Computed values

Calculations on SnInAu (R3m, rhombohedral) with r2SCAN+rVV10 (remark: doubtful) yield an average electron speed at the Fermi level of 10.94 10⁵ m/s.

With DFT-LDA, we obtain for Ga (R-3m, rhombohedral) (remark: doubtful) an average electron speed at the Fermi level of 12.44 10⁵ m/s.

With HSE06 hybrid DFT, we obtain for BiIn (P4/mmm, tetragonal) (at p = 1 GPa) (remark: doubtful) an average electron speed at the Fermi level of 10.08 10⁵ m/s.

Calculations on AsS (Fm-3m, cubic) with DFT-LDA yield an average electron speed at the Fermi level of 11.74 10⁵ m/s.

With rMS-RPBEl, we obtain for NbPdAg (I4mm) an average electron speed at the Fermi level of 1.875 10⁵ m/s.

With r2SCAN meta-GGA, we obtain for SnTa (P6_3/mmc, hexagonal) (remark: doubtful) an average electron speed at the Fermi level of 3.045 10⁵ m/s.

With DFT-LDA, we obtain for InPbTe2 (P4/mmm) (remark: doubtful) an average electron speed at the Fermi level of 5.332 10⁵ m/s.

Calculations on L12 AgCu3 with r2SCAN meta-GGA (remark: doubtful) yield an average electron speed at the Fermi level of 9.016 10⁵ m/s.

Calculations on SnTi3 (Pm-3m, cubic) with GGA-PBEsol (remark: doubtful) yield an average electron speed at the Fermi level of 2.012 10⁵ m/s.

Calculations on InCuSTe (R3m, rhombohedral) with TASK (remark: doubtful) yield an average electron speed at the Fermi level of 3.334 10⁵ m/s.

With GGA-PBEsol, we obtain for Cu3Au-type Pt3Ti (+0.5% [001] uniaxial strain) an average electron speed at the Fermi level of 2.449 10⁵ m/s, a strain-induced change in total energy of 0.260 meV/atom and a uniaxial stress (tension positive) of 1.186 GPa.

Calculations on TaNiGa2 (P4/mmm) with GGA-PBEsol (remark: doubtful) yield an average electron speed at the Fermi level of 4.292 10⁵ m/s.

With MS2, we obtain for MoP2 (P6/mmm, hexagonal) (remark: doubtful) an average electron speed at the Fermi level of 5.653 10⁵ m/s.

Calculations on Cu3Au-type SnNi3 (+2.4% [001] uniaxial strain) with r2SCAN meta-GGA yield an average electron speed at the Fermi level of 1.550 10⁵ m/s, a strain-induced change in total energy of 3.594 meV/atom and a uniaxial stress (tension positive) of 4.115 GPa.

Calculations on TaN (P63/mmc) (on the lattice of HfN) with GGA-PBEsol (remark: doubtful) yield an average electron speed at the Fermi level of 5.295 10⁵ m/s.

With r2SCAN meta-GGA, we obtain for Co3Ir (Pm-3m, cubic) an average electron speed at the Fermi level of 4.056 10⁵ m/s and a maximum site-projected spin moment of 2.080 μ_B.

With BEEF-vdW, we obtain for LaGe (F-43m, cubic) (remark: doubtful) an average electron speed at the Fermi level of 3.427 10⁵ m/s.

Calculations on PtRuW2 (P4/mmm, tetragonal) with HSE03 yield an average electron speed at the Fermi level of 7.741 10⁵ m/s.

With rSCAN, we obtain for SnNiAuAg (P3m1, trigonal) (at p = 5 GPa) (remark: doubtful) an average electron speed at the Fermi level of 6.443 10⁵ m/s.

Calculations on HfPo (Fm-3m, cubic) with GGA-PBEsol (remark: doubtful) yield an average electron speed at the Fermi level of 5.249 10⁵ m/s.

Calculations on YAs (Pm-3m) (on the lattice of YSb) with MS2 (remark: doubtful) yield an average electron speed at the Fermi level of 3.839 10⁵ m/s.

Calculations on cubic Pt3Zr with rSCAN (remark: doubtful) yield an average electron speed at the Fermi level of 3.836 10⁵ m/s.

Calculations on GaNi3 (I4/mmm, tetragonal) with r2SCAN meta-GGA yield an average electron speed at the Fermi level of 1.806 10⁵ m/s.

With DFT-LDA, we obtain for GaCuNi2 (P4/mmm, tetragonal) (constrained to the Ni2CuSn lattice) (remark: doubtful) an average electron speed at the Fermi level of 3.190 10⁵ m/s.

With r2SCAN meta-GGA, we obtain for Ga2ZnTa (P4/mmm, tetragonal) (remark: doubtful) an average electron speed at the Fermi level of 6.378 10⁵ m/s.

With GGA-PBEsol, we obtain for NiCu (Pmma, orthorhombic) (remark: doubtful) an average electron speed at the Fermi level of 1.912 10⁵ m/s.

With PBEsol+D3, we obtain for PbS (Pm-3m, cubic) (at p = 6 GPa) an average electron speed at the Fermi level of 6.146 10⁵ m/s.

Calculations on PdTe (F-43m, cubic) with GGA-PBEsol (remark: doubtful) yield an average electron speed at the Fermi level of 7.528 10⁵ m/s.

With GGA-PBEsol, we obtain for YBi (Pm-3m) (remark: doubtful) an average electron speed at the Fermi level of 3.429 10⁵ m/s.

Calculations on Au2CuAs (P4/mmm) with r2SCAN meta-GGA (remark: doubtful) yield an average electron speed at the Fermi level of 8.598 10⁵ m/s.

With GGA-PBEsol, we obtain for CuAg (P4/mmm, tetragonal) (remark: doubtful) an average electron speed at the Fermi level of 11.65 10⁵ m/s.

Calculations on AuAg (Pm-3m) with HSE03 (remark: doubtful) yield an average electron speed at the Fermi level of 14.62 10⁵ m/s.